Calculated properties

Q: What does HISS give for the Sc_Ce defect in fluorite ceria (net spin 1 μB at charge 0 and 0 μB at charge -1)?
A: The mass-weighted structural difference ΔQ = (Σ m_i ΔR_i²)^½ between charge states 0 and -1 is 4.09 amu^½ Å and the maximum ionic displacement between the 0 and -1 charge states is 0.34 Å.

Task: estimate the DFT (r2SCAN) result for the Sr_Hf defect in ordered Hf0.5Zr0.5O2 in Pc (net spin 2 μB at charge +2 and 1 μB at charge +1) (remark: the same atoms are lower as another defect).
Answer: mass-weighted structural difference ΔQ = (Σ m_i ΔR_i²)^½ between charge states +2 and +1 3.14 amu^½ Å and maximum ionic displacement between the +2 and +1 charge states 0.28 Å

Task: estimate the hybrid DFT (HSE06) result for the O interstitial near the amorphous Al2O3/bixbyite In2O3(001) interface (2.7 Å into the amorphous Al2O3 from interface 2, bonded to 1 Al + 1 In + 1 O at charge +2, bonded to 2 Al + 2 In at charge -2) (remark: one site in one model; a metastable level; not converged with the cell's size; its depth differs with its charge; this method missed its lab check; includes rebonding).
Answer: mass-weighted atomic displacement on charge capture or emission, ΔQ (+2/+1) 5.5 amu^½ Å

Q: What does HISS give for the (Al_Si–V_O) defect complex in quartz (silica) in P3_221 (net spin 0 μB at charge +1 and 1 μB at charge 0, in a metastable form at charge +1) (remark: it has rearranged away from the named sites; one charge is never the lowest (negative U))?
A: The mass-weighted structural difference ΔQ = (Σ m_i ΔR_i²)^½ between charge states +1 and 0 is 9.67 amu^½ Å and the maximum ionic displacement between the +1 and 0 charge states is 1.19 Å.

Task: estimate the DD-r²SCAN result for the (N_O–Ta_Hf) defect complex in m-hafnium oxide (on the O site with 3 Hf neighbours at a mean 2.08 Å, net spin 1 μB at charge +3 and 0 μB at charge +2, in a metastable form at charge +3) (remark: one charge is never the lowest (negative U); the pair isn't bound at some charges).
Answer: mass-weighted structural difference ΔQ = (Σ m_i ΔR_i²)^½ between charge states +3 and +2 2.74 amu^½ Å and maximum ionic displacement between the +3 and +2 charge states 0.16 Å

Task: estimate the HSE06+D3(BJ) result for S-on-O substitution near the interface between an amorphous HfO2 overlayer and a MoS2 monolayer (0.9 Å into the amorphous HfO2 from interface 2, at a site bonded to 3 Hf) (remark: one site in one model; a metastable level; includes a wider rearrangement of the stack; not converged with the cell's size; this method missed its lab check; includes rebonding).
Answer: mass-weighted atomic displacement on charge capture or emission, ΔQ (+4/+3) 27.4 amu^½ Å

Q: What does DFT (r2SCAN) give for the (N_O–Sn_In) defect complex in IGZO (InGaZnO4) in P2/m (with its cations ordered, on the In site with 6 O neighbours at a mean 2.19 Å and the O site with 1 Ga + 3 In neighbours at a mean 2.15 Å, net spin 1 μB at charge +3 and 2 μB at charge +2, in a metastable form at charge +2) (remark: it has rearranged away from the named sites; one charge is never the lowest (negative U); the pair isn't bound at some charges)?
A: The mass-weighted structural difference ΔQ = (Σ m_i ΔR_i²)^½ between charge states +3 and +2 is 7.31 amu^½ Å and the maximum ionic displacement between the +3 and +2 charge states is 0.62 Å.

Q: What does DFT (r2SCAN) give for Re on Ga's site in β-Ga2O3 in C2/m (on the Ga site with 4 O neighbours at a mean 1.84 Å, net spin 0 μB at charge +4 and 1 μB at charge +3, in a metastable form at charge +3)?
A: The mass-weighted structural difference ΔQ = (Σ m_i ΔR_i²)^½ between charge states +4 and +3 is 10.14 amu^½ Å and the maximum ionic displacement between the +4 and +3 charge states is 0.63 Å.

Task: estimate the DD-r²SCAN result for the P_Ge defect in alpha-quartz germanium dioxide in P3_121 (net spin 1 μB at charge 0 and 0 μB at charge -1) (remark: one charge is never the lowest (negative U)).
Answer: mass-weighted structural difference ΔQ = (Σ m_i ΔR_i²)^½ between charge states 0 and -1 3.69 amu^½ Å and maximum ionic displacement between the 0 and -1 charge states 0.31 Å

Q: What does DD-r²SCAN give for the Ir_Sn defect in rutile tin dioxide (net spin 1 μB at charge +2 and 2 μB at charge +1)?
A: The mass-weighted structural difference ΔQ = (Σ m_i ΔR_i²)^½ between charge states +2 and +1 is 1.48 amu^½ Å and the maximum ionic displacement between the +2 and +1 charge states is 0.08 Å.

Q: What does DD-r²SCAN give for the (Be_Ga–Ca_Ga) defect complex in wurtzite gallium nitride in P6_3mc (net spin 1 μB at charge +1 and 0 μB at charge 0)?
A: The mass-weighted structural difference ΔQ = (Σ m_i ΔR_i²)^½ between charge states +1 and 0 is 1.99 amu^½ Å and the maximum ionic displacement between the +1 and 0 charge states is 0.17 Å.

Task: estimate the DFT (r2SCAN) result for the C_Al defect in alpha-alumina (net spin 0 μB at charge -1 and 1 μB at charge -2, in a metastable form at charge -1) (remark: it has rearranged away from the named sites; one charge is never the lowest (negative U)).
Answer: mass-weighted structural difference ΔQ = (Σ m_i ΔR_i²)^½ between charge states -1 and -2 6.12 amu^½ Å and maximum ionic displacement between the -1 and -2 charge states 0.95 Å

Task: estimate the DFT (r2SCAN) result for the N_O defect in periclase (magnesium oxide) (net spin 2 μB at charge +1 and 1 μB at charge 0).
Answer: mass-weighted structural difference ΔQ = (Σ m_i ΔR_i²)^½ between charge states +1 and 0 1.20 amu^½ Å and maximum ionic displacement between the +1 and 0 charge states 0.09 Å

Q: What does hybrid DFT (HSE06) give for an N vacancy near the interface of Si3N4 on GaN(1-100) (5.2 Å into the amorphous Si3N4 from interface 2, at a site bonded to 3 Si) (remark: one site in one model; its rebonding leaves an atom further out short of a bond; this method missed its lab check; includes rebonding)?
A: The mass-weighted atomic displacement on charge capture or emission, ΔQ (+3/+1) is 10.0 amu^½ Å.

Task: estimate the hybrid DFT (HSE06) result for Sn on Ga's site near the interface of amorphous HfO2 on amorphous InGa3Zn2O8 (0.4 Å into the amorphous InGa3Zn2O8 from interface 2, at a site bonded to 4 O) (remark: one site in one model; one charge is only metastable; the glass itself may hold the carrier; not converged with the cell's size; this method missed its lab check; includes rebonding).
Answer: mass-weighted atomic displacement on charge capture or emission, ΔQ (+1/-1) 7.0 amu^½ Å

Task: estimate the DD-r²SCAN result for the (Bi_Ge–P_Ge) defect complex in germanium-I (net spin 0 μB at charge +2 and 1 μB at charge +1) (remark: one charge is never the lowest (negative U); the pair isn't bound at some charges).
Answer: mass-weighted structural difference ΔQ = (Σ m_i ΔR_i²)^½ between charge states +2 and +1 2.97 amu^½ Å and maximum ionic displacement between the +2 and +1 charge states 0.25 Å

Q: What does hybrid DFT (HSE06) give for H_i near the Al2O3/InAs(001) interface with In termination (1.0 Å into the InAs from interface 2, the lower cation-terminated (001) face of InAs against Al2O3, bonded to 1 O at charge +1, bonded to 1 In at charge -1) (remark: one site in one model; one charge is only metastable; not converged with the cell's size; its depth differs with its charge; this method missed its lab check; includes rebonding)?
A: The mass-weighted atomic displacement on charge capture or emission, ΔQ (+1/-1) is 13.8 amu^½ Å.

Q: What does DFT (r2SCAN) give for B on Si's site next to Se on Si's site in diamond cubic Si in Fd-3m (net spin 0 μB at charge +1 and 1 μB at charge 0)?
A: The mass-weighted structural difference ΔQ = (Σ m_i ΔR_i²)^½ between charge states +1 and 0 is 0.41 amu^½ Å and the maximum ionic displacement between the +1 and 0 charge states is 0.02 Å.

Q: What does hybrid DFT (HSE06) give for V_O near the Al2O3/Si(001) interface (1.0 Å into the amorphous Al2O3 from interface 2, the lower (001) face of Si against Al2O3, at a site bonded to 2 Al + 1 Si) (remark: one site in one model; one charge is only metastable; a nearby site is lower; a lower state of another sort isn't counted; a lower structure may be missing; this method missed its lab check; includes rebonding)?
A: The mass-weighted atomic displacement on charge capture or emission, ΔQ (+2/0) is 11.1 amu^½ Å.

Q: What does hybrid DFT (HSE06) give for the H_i defect in cuprite cuprous oxide (net spin 0 μB at charge +1 and 1 μB at charge 0, in a metastable form at charge 0)?
A: The mass-weighted structural difference ΔQ = (Σ m_i ΔR_i²)^½ between charge states +1 and 0 is 12.96 amu^½ Å and the maximum ionic displacement between the +1 and 0 charge states is 0.97 Å.

Task: estimate the DD-r²SCAN result for the Sb_In defect in cubic indium phosphide in F-43m (net spin 1 μB at charge +1 and 0 μB at charge 0).
Answer: mass-weighted structural difference ΔQ = (Σ m_i ΔR_i²)^½ between charge states +1 and 0 1.83 amu^½ Å and maximum ionic displacement between the +1 and 0 charge states 0.10 Å

Task: estimate the hybrid DFT (HSE06) result for the Au_Zn defect in wurtzite zinc oxide (net spin 0 μB at charge +1 and 1 μB at charge 0).
Answer: mass-weighted structural difference ΔQ = (Σ m_i ΔR_i²)^½ between charge states +1 and 0 6.85 amu^½ Å and maximum ionic displacement between the +1 and 0 charge states 0.90 Å

Task: estimate the hybrid DFT (HSE06) result for H interstitial near the Si(001) interface with Si2N2O (4.5 Å into the amorphous Si2N2O from interface 2, bonded to 1 N at charge +1, bonded to 1 N at charge -1) (remark: one site in one model; one charge is only metastable; its rebonding leaves an atom further out short of a bond; the H stays a proton, with its electrons on the stack's own atoms; its depth differs with its charge; this method missed its lab check; includes rebonding).
Answer: mass-weighted atomic displacement on charge capture or emission, ΔQ (0/-1) 8.4 amu^½ Å

Task: estimate the DFT (r2SCAN) result for the Ni_Cd defect in zinc-blende cadmium telluride in F-43m (net spin 2 μB at charge 0 and 1 μB at charge -1).
Answer: mass-weighted structural difference ΔQ = (Σ m_i ΔR_i²)^½ between charge states 0 and -1 3.72 amu^½ Å and maximum ionic displacement between the 0 and -1 charge states 0.12 Å

Q: What does HISS give for the Au_C defect in diamond (carbon) (net spin 3 μB at charge 0 and 2 μB at charge -1)?
A: The mass-weighted structural difference ΔQ = (Σ m_i ΔR_i²)^½ between charge states 0 and -1 is 1.42 amu^½ Å and the maximum ionic displacement between the 0 and -1 charge states is 0.09 Å.

Q: What does DFT (r2SCAN) give for Sb on Zn's site in ZnTe in F-43m (net spin 1 μB at charge +2 and 0 μB at charge +1) (remark: one charge would lose its carrier to a band)?
A: The mass-weighted structural difference ΔQ = (Σ m_i ΔR_i²)^½ between charge states +2 and +1 is 2.23 amu^½ Å and the maximum ionic displacement between the +2 and +1 charge states is 0.08 Å.

Task: estimate the HISS result for the Ca_In defect in bixbyite indium oxide (on the In site with 6 O neighbours at a mean 2.18 Å, net spin 1 μB at charge 0 and 0 μB at charge -1) (remark: the same atoms are lower as another defect).
Answer: mass-weighted structural difference ΔQ = (Σ m_i ΔR_i²)^½ between charge states 0 and -1 3.56 amu^½ Å and maximum ionic displacement between the 0 and -1 charge states 0.28 Å

Q: What does hybrid DFT (HSE06) give for V_Ga near the interface of SiO2 on the polar faces of GaN (0.6 Å into the GaN from interface 1, the Ga face, (0001), of GaN against SiO2, at a site bonded to 3 N + 1 O) (remark: one site in one model; one charge is only metastable; includes a wider rearrangement of the stack; not converged with the cell's size; this method missed its lab check)?
A: The mass-weighted atomic displacement on charge capture or emission, ΔQ (+4/+3) is 2.4 amu^½ Å.

Q: What does hybrid DFT (HSE06) give for substitutional nitrogen on the silicon site in the vicinity of the polar-face 4H-SiC/SiO2 interface (0.6 Å into the 4H-SiC from interface 2, the C face, (000-1), of 4H-SiC against SiO2, at a site bonded to 4 C) (remark: one site in one model; one charge is only metastable; includes a wider rearrangement of the stack; this method missed its lab check; includes rebonding)?
A: The mass-weighted atomic displacement on charge capture or emission, ΔQ (-1/-3) is 4.3 amu^½ Å.

Q: What does hybrid DFT (HSE06) give for the H_i defect in zinc-blende gallium phosphide in F-43m (net spin 1 μB at charge 0 and 0 μB at charge -1, in a metastable form at charge -1) (remark: one charge is never the lowest (negative U))?
A: The mass-weighted structural difference ΔQ = (Σ m_i ΔR_i²)^½ between charge states 0 and -1 is 2.54 amu^½ Å and the maximum ionic displacement between the 0 and -1 charge states is 0.24 Å.

Task: estimate the hybrid DFT (HSE06) result for an O vacancy in the interface region of SiO2 on relaxed Si0.25Ge0.75(001) (3.1 Å into the amorphous SiO2 from interface 1, at a site bonded to 2 Si) (remark: one site in one model; one charge is only metastable; not converged with the cell's size; this method missed its lab check; includes rebonding).
Answer: mass-weighted atomic displacement on charge capture or emission, ΔQ (+1/0) 11.8 amu^½ Å

Q: What does DFT (r2SCAN) give for the Al_Sc defect in cubic scandium oxide in Ia-3 (on the Sc site with 6 O neighbours at a mean 2.12 Å, net spin 0 μB at charge 0 and 1 μB at charge -1) (remark: one charge would lose its carrier to a band)?
A: The mass-weighted structural difference ΔQ = (Σ m_i ΔR_i²)^½ between charge states 0 and -1 is 1.88 amu^½ Å and the maximum ionic displacement between the 0 and -1 charge states is 0.12 Å.